Ge3N4 (space group P31c), neutral N vacancy (site 3 of 4), 28-atom cell
functional: DFT-r2SCAN
computed electronic gap between occupied and empty levels: 0.000 eV

WMoO6 (space group Amm2, No. 38)
functional: DFT-PBE
computed electronic gap between occupied and empty levels: 0.045 eV

Mg2CdO3 (space group P-3m1, No. 164), P substitutional on O (next to 3 Cd and 3 Mg), 1 in every 12 substituted
functional: DFT-r2SCAN
computed electronic gap between occupied and empty levels: 0.000 eV

silicon dioxide (space group P1, No. 1), As substitutional on O (site 3 of 8), 1 in every 16 substituted
functional: DFT-HSE06
computed electronic gap between occupied and empty levels: 2.621 eV
cell spin magnetic moment: 1 Bohr magnetons
highest spin magnetic moment among all atomic sites: 0.419 Bohr magnetons

Hf4Se7Te (space group Pm)
functional: DFT (LDA)
computed electronic gap between occupied and empty levels: 0.000 eV

W2MoSi6 (space group C222, No. 21), Ta substitutional on Mo, 1 in every 4 substituted
functional: DFT-r2SCAN
computed electronic gap between occupied and empty levels: 0.000 eV

α-NaS (space group P-62m), Br substituting for S (site 2 of 2), 16.7% Br
functional: HSE03
computed electronic gap between occupied and empty levels: 0.000 eV

Hf3Si3N8 (space group R3, No. 146), neutral missing N atom (next to 2 Si), 28-atom supercell
functional: HSE06@PBE
computed electronic gap between occupied and empty levels: 0.934 eV
cell spin magnetic moment: 1 Bohr magnetons
highest spin magnetic moment among all atomic sites: 0.102 Bohr magnetons